Q: What does r2SCAN give for vacancy-assisted iron migration in Ni2Al3 in P-3m1 (replacing aluminum, with an aluminum-site vacancy as its partner)?
A: The net atomic charge of Fe from Bader analysis, lowest-energy state is 0.41 e, the Fe magnetic moment in the lowest-energy configuration is 3.16 μ_B, the ground-state relaxation volume is -5.1 Å3, the nearest iron-nickel separation in the lowest-energy state is 2.41 angstrom and the nearest iron-aluminum separation in the lowest-energy state is 2.85 angstrom.